Calculated properties

| compound | case | method | remark | quadrupole coupling C_Q of ¹⁷O [MHz] |
|---|---|---|---|---|
| reduced-density amorphous InGaZnO4 (ρ = 5.53 g cm⁻³) | O atom (bonded to 2 In and 1 Zn; 2.79 Å from the defect) at interstitial H (charge -1; as H on metal; nearest metals Zn at 1.6 Å, Zn at 1.7 Å, Zn at 2.9 Å, Zn at 3.1 Å and In at 3.3 Å) | HSE06 on r2SCAN geometries | such values missed their lab check; a learned potential made the glass; usually not the lowest form at this charge | 5.52 |